With DFT-r2SCAN, we obtain for a sheet of Hf2Zr2S5Se3 (Cm) (2 layers) (remark: doubtful) an effective mass of electrons of 0.40 m₀. With DFT-r2SCAN, we obtain for the (010) PdNiGe$_{2}$ surface (Pmn2$_{1}$, no. 31) (11.2-Å-thick slab) a mean density of states in a window of roughly ±0.2 eV centred on E$_{F}$ of 0.421 states/eV per atom.